DFT results

Compound  Space group  System  Functional  Remark  Result  experiment
KMo2AgC2  P-6m2  neutral Mo vacancy, 24-atom cell  DFT-LDA  -  density of states within about 0.4 eV of the Fermi level 0.587 states/eV per atom  -
ZrSeTe  -  yttrium substituting for zirconium (YZr) in a sheet, x_Y = 14.3%  PBE+SOC  -  work function 5.15 eV  -
Ni6GeSi  P4/mmm  neutral Ni vacancy (next to 8 Ni and 4 Si), 32-atom cell, from the pure elements  PET-OMat-S (machine-learned potential)  -  defect formation energy 1.46 eV  -
ScGe2SbTe5  P3m1  neutral antimony antisite on the germanium site (SbGe) (site 2 of 2), 36 atoms per supercell  rVV10  -  mean outward shift of the defect site's first shell of neighbours 0.069 Å; largest shift of a host atom 0.125 Å  -
B2 ZnAu  -  -  WC  -  calculated band gap 0.00 eV  band gap = 0 eV (CsCl type, a metal, no gap)
ScInO3  C2/m  (100)-oriented surface, thickness t = 11.5 Å  DFT (PBEsol)  -  electron affinity 4.16 eV  -
ZrRuN2  R-3m  (11-20) surface, 8.3 Å film  DFT (PBEsol)  doubtful: it includes the strain energy of another functional's geometry  surface energy 3.20 J/m2  -
Ti2SiGe3  C2  -  PW91  -  calculated band gap 0.00 eV  -